LaMg$_2$InGe (space group No. 107) by r2SCAN meta-GGA => electrons per atom (filled shells, La 5d) 2.3, band centre from the Fermi level (filled shells, La 5d) -1.99 eV, electrons per atom (filled shells, La 4f) 0.1, band centre from the Fermi level (filled shells, La 4f) -1.46 eV, electrons per atom (filled shells, In 5s) 1.3, band centre from the Fermi level (filled shells, In 5s) -5.95 eV
BaTiCuAs$_2$ (space group No. 119) by r2SCAN meta-GGA => states at the Fermi level per eV per atom of its element (Ba 5d) 0.56, states at the Fermi level per eV per atom of its element (Ti 3d) 1.86, states at the Fermi level per eV per atom of its element (Cu 3d) 0.078, states at the Fermi level per eV per atom of its element (As 4s) 0.011, states at the Fermi level per eV per atom of its element (As 4p) 0.11
C11H9Cl2N3O4 (space group P-1) by r2SCAN+rVV10 shifted to the HSE06 gap => refractive index at 589 nm (at 44° from b) 1.71, refractive index at 589 nm (at 16° from c) 1.90, refractive index at 589 nm (at 33° from a) 2.59
OsBr$_2$F$_2$ (space group No. 65) by r2SCAN+rVV10 => largest spin moment within a sphere 0.91 μB